Simulation summary

ωB97M-V//ωB97X-D3(BJ) gives the product complex of the gas-phase reaction HfCp2Cl2 + SiH(NH2)3 → HfHCpCl2 + Si(NH2)3(cyclo[CHCHCHCHCH]) (singlet; second reactant: a molecular model of a hydride on nitride; surface modeled: silicon nitride) (remark: not checked against measurements) an enthalpy at 298 K with respect to the infinitely separated reactants of 63.2 kJ/mol.
DD-r2SCAN predicts that a molybdenum substitutional on hafnium (Mo_Hf) in m-HfO2 (μ_tot(q = 0) = 2 μB, μ_tot(q = -1) = 3 μB) (remark: such values missed their lab check) has a reorganisation energy λ for q = 0, starting at the q = -1 equilibrium geometry of 1.35 eV, a S (q = 0, from the q = -1 geometry) of 32, a ħω_eff, charge state q = 0, along the 0/-1 configuration coordinate of 38 meV, a reorganisation energy λ for q = -1, starting at the q = 0 equilibrium geometry of 1.48 eV, a S (q = -1, from the q = 0 geometry) of 42 and a ħω_eff, charge state q = -1, along the 0/-1 configuration coordinate of 31 meV.
r2SCAN+rVV10 + SOC gives Cl on S's site beside Cl on S's site in the same plane in free-standing monolayer 2H-WS2 (remark: such values missed their lab check) a (0/−) acceptor level above the valence band of 1.77 eV, a (0/−) acceptor level below the conduction band of -0.06 eV and an absolute (0/-1) transition level (vacuum level = 0) of -3.95 eV.
r2SCAN (VASP) predicts that tin replacing aluminum at the intrinsic stacking fault on the (111) plane in AlSb (space group F-43m, #216) (charge state +1, relative to its bulk site on the lower-energy side of the polar fault) (remark: not checked against measurements; uncertain by about 0.005 eV from the potential step across the fault) has a site energy at 0.5 Å from the fault center toward the cation face (hexagonal stacking) of -0.011 eV, a segregation energy E_seg (negative if favourable) in locally hexagonal stacking, 3.1 Å from the fault centre on the anion-face side of -0.012 eV, an E_seg (cubic stacking, 4.0 Å from the fault midplane toward the cation face) of 0.004 eV and an E_seg (cubic stacking, 11.2 Å from the fault midplane toward the cation face) of 0.000 eV.